HSE predicts that Ba2CoTaSe6 (space group Pnnm) has a calculated direct band gap of 0.55 eV.
HSE predicts that cubic Cu₃TaTe₄ (space group No. 215) has a calculated direct band gap of 2.29 eV.
HSE gives NaLiSc2O4 (space group Imma) a calculated direct band gap of 5.39 eV.
r2SCAN+U gives orthorhombic MoF₃ (space group No. 65) a calculated direct band gap of 4.17 eV.
HSE gives rhombohedral LuAgOSe (space group No. 166) a calculated direct band gap of 1.07 eV.
HSE predicts that trigonal SrCa₅Sn₃ (space group No. 156) has a calculated direct band gap of 0.95 eV.
r²SCAN gives orthorhombic SbSI (space group No. 19) a calculated direct band gap of 2.10 eV. In experiments on SbSI (phase not stated), the smallest direct gap is 2.03 eV (thermoabsorption).
HSE predicts that beta-RbCuC₂ has a calculated direct band gap of 3.26 eV, a mass per unit volume of 2.80 g/cm³ and a decomposition energy ΔE_d (compound minus competing phases) of 290 meV atom⁻¹.